Simulation summary

formula, space group, functional, result
KP, P212121, r²SCAN+rVV10, energy above the convex hull 0.0 meV per atom; cohesive energy 2.80 eV/atom; density ρ 2.14 g/cm3
ZnGaPS, No. 160, DFT-r2SCAN, modulus of rigidity (G) 46.7 GPa; Young's modulus (Y) 118 GPa; Poisson's ratio ν 0.26; density ρ 4.12 g/cm3; bulk modulus B 82.1 GPa; universal anisotropy 0.61
Ti2FeNi, No. 123, DFT-r2SCAN, colour parameter L* 75; CIELAB a* 2; b* (CIELAB color) 0.00; C* (CIELAB color) 2
SrPt4Sn, F-43m, DFT-r2SCAN, average Bader charge of Sr 1.38 e; average Bader charge of Pt -0.53 e; average Bader charge of Sn 0.73 e